PET-OMat-S (machine-learned potential) gives neutral antisite Sc on the Mg sublattice (next to 1 Mg, 3 Sc and 12 Zn) in intermetallic Mg3ScZn8 (space group P3m1, No. 156) (36-atom cell, from the pure elements) a defect formation energy of -0.82 eV.

r2SCANh predicts that K2NaBP2 (space group C2/m, No. 12) has a calculated widest gap near the Fermi level of 2.635 eV and a calculated gap between filled and empty levels of 2.635 eV.

HSE12 predicts that intermetallic Sc5Ir4In (101) (space group P4/mmm, No. 123) (9.2 Å film) (remark: doubtful) has a work function of 3.40 eV.

r2SCAN gives a neutral vacant Si site (site 6 of 8) in ordered Si0.5Ge0.1875Sn0.3125 (space group P1, No. 1) (32-atom cell) a calculated gap between filled and empty levels of 0.000 eV.

PBEsol gives intermetallic Zr2Ag3 (110) (space group I4/mmm, No. 139) (7.1 Å film) a density of states within about 0.2 eV of the Fermi level of 0.941 states/eV per atom.

HSE06 gives Nb substituting for Sc in ScAg3Al2 (space group P63/mmc) (1 in 6) a density of states within about 0.4 eV of the Fermi level of 0.351 states/eV per atom.

PBEsol gives a neutral Ca-on-Pd antisite in CaPd4Au8 (space group C2/m) (26-atom cell) a density of states within about 0.4 eV of the Fermi level of 0.388 states/eV per atom.

r2SCAN+D3(BJ) predicts that the (10-10) surface plane of magnesium platinum gallium germanide (Mg3PtGa3Ge2) (space group P-62m, No. 189) (17.5 Å film) has a calculated band gap of 0.00 eV.

r2SCAN+rVV10 gives P substituting for Sn in SnSb2Te4 (space group R-3m, No. 166) (1 in 4) a calculated widest gap near the Fermi level of 0.233 eV and a calculated gap between filled and empty levels of 0.000 eV.

r2SCAN predicts that Sb substituting for Ge (site 3 of 4) in GeSiC (space group P1) (1 in 8) has a lattice constant a of 3.346 Å, a lattice constant b of 6.067 Å, a lattice constant c of 9.284 Å, a mean distance from the doped site to its 4 nearest neighbours of 2.472 Å and a change in volume per atom of 3.406 %.

PBEsol predicts that a neutral vacant Sb site in Zr4Sb2AsP (space group P-3m1, No. 164) (32-atom cell, from the pure elements) has a defect formation energy of 3.51 eV.

LDA gives Mn substituting for Pb in titanium lead oxide (Ti6Pb2O) (space group P-3m1, No. 164) (1 in 6) a density of states within about 0.4 eV of the Fermi level of 1.088 states/eV per atom, a spin polarisation near the Fermi level of 5.09 %, a net spin moment of the cell of 2.995 μB and a largest spin moment on one atom of 3.303 μB.

HSE06+D3 gives a two-dimensional crystal of GeSSe (space group P2_1/c, No. 14) (2 layers) a calculated band gap of 3.14 eV.

MVS gives Fe substituting for Ta (3-fold site) in Ta4AlC3 (space group P63/mmc) (4.17% Fe) a density of states within about 0.4 eV of the Fermi level of 0.294 states/eV per atom.

HSE06 gives the (001) surface plane of indium selenide (In2Se) (space group Cmcm, No. 63) (15.0 Å film) a work function of 4.14 eV.

SevenNet-0 (machine-learned potential) gives copper cobalt iridium sulfide (Cu2CoIrS4) (space group Pm, No. 6) a transverse speed of sound in a polycrystal of 1.798 km/s and an elastic Debye temperature of 233.2 K.

SG4 predicts that Sn substituting for In (site 8 of 8) in intermetallic Mg2In4Ga (space group P1, No. 1) (1 in 16) has a density of states within about 0.4 eV of the Fermi level of 0.412 states/eV per atom.

rev-vdW-DF2 predicts that lithium tin bromide (LiSnBr3) (space group Cmc2_1, No. 36) has a calculated band gap of 2.64 eV.

PBEsol gives the (101) surface of Cs2TeCl4I2 (space group I4/mmm) (12.5 Å film) an electron affinity of 3.78 eV.

revTPSS gives the (100) surface plane of magnesium telluride (MgTe) (space group P4_2/mnm, No. 136) (15.5 Å film) an ionization energy of 6.17 eV.

MACE-MPA-0 (machine-learned potential) predicts that La2Sc4Ge3O2 (space group I4/mmm, No. 139) has an energy of formation of -1.71 eV/atom.

r2SCAN+SOC predicts that neutral antisite Sn on the Hg sublattice in Cu2HgSnSe3Te (space group Cm, No. 8) (32-atom cell) has a density of states within about 0.4 eV of the Fermi level of 0.116 states/eV per atom.

r2SCAN predicts that neutral antisite Cu on the Ag sublattice (site 1 of 3) in intermetallic AgCu2 (space group Cm, No. 8) (36-atom cell) has a density of states within about 0.4 eV of the Fermi level of 0.287 states/eV per atom.

SevenNet-0 (machine-learned potential) gives intermetallic SrAu3Sn3 (space group Pmmn, No. 59) (remark: doubtful: it relaxed to a cell whose proportions differ from the given one's by over 8%) a lowest optical phonon at the zone centre (negative if imaginary) of 24.65 cm⁻¹.

TASK predicts that a neutral vacant H site (site 3 of 4) in H4MnPO5F (space group P-1, No. 2) (24-atom cell) has a net spin moment of the cell of 9 μB and a largest spin moment on one atom of 4.663 μB.

PBEsol predicts that intermetallic SrZrPd2 (110) (space group P4/mmm, No. 123) (9.6 Å film) has a density of states within about 0.2 eV of the Fermi level of 0.706 states/eV per atom.

r2SCAN gives a neutral native Ni interstitial in nickel zinc arsenide (NiZnAs) (space group P4/nmm, No. 129) (24-atom cell) a largest shift of a host atom of 0.143 Å.

HSE06 gives a thin film exposing the (100) face of intermetallic AgCu7 (about 7 Å thick, with Rh for the outermost Ag) a work function of 4.41 eV.

GAM gives Pb substituting for Al (next to 6 Al, 4 Co and 4 Ni) in RuCoNiAl3 (space group P4mm) (1 in 12) a density of states within about 0.4 eV of the Fermi level of 0.498 states/eV per atom, a spin polarisation near the Fermi level of -1.37 %, a net spin moment of the cell of 1.228 μB and a largest spin moment on one atom of 0.435 μB.

r2SCAN gives zinc mercury telluride (Zn5HgTe6) (space group P31m, No. 157) a density of 6.045 g/cm³, a mean distance to the nearest neighbour of 2.659 Å, a lattice constant a of 7.556 Å, a lattice constant c of 7.184 Å, a mean distance from Zn to its 4 nearest neighbours of 2.652 Å and a mean distance from Hg to its 4 nearest neighbours of 2.828 Å.

PBEsol gives Ge substituting for As (5-fold site) in Ba2Ag4SbAs3 (space group C222, No. 21) (1 in 9) a lattice constant a of 6.497 Å, a lattice constant b of 6.479 Å, a lattice constant c of 11.09 Å, a mean distance from the doped site to its 5 nearest neighbours of 2.621 Å and a change in volume per atom of 0.004 %.

HSE06 gives francium zinc arsenide (FrZnAs) (space group P-6m2, No. 187) an energy of formation of -0.45 eV/atom.